Computed values

Task: estimate the r2SCAN+U result for Rh<sub>2</sub>CoCu<sub>3</sub>O<sub>6</sub> in C2/m, No. 12.
Answer: average volume per atom 11.1 Å³ per atom

Q: What does DD-r2SCANH with spin-orbit coupling give for SnTiF<sub>6</sub> in P1, No. 1?
A: The bandgap difference (lowest direct − fundamental, DD-r2SCANH) is 0.03 eV.

Task: estimate the r2SCAN+rVV10 result for B<sub>2</sub>P<sub>2</sub>H<sub>7</sub>F<sub>3</sub> in P1, No. 1.
Answer: magnetization M 0.00 μB/atom

Q: What does r²SCAN give for the (10-10) surface plane of CrB<sub>2</sub> in P6<sub>3</sub>/mmc, No. 194 (spin-restricted)?
A: The surface energy σ is 2.84 J/m2.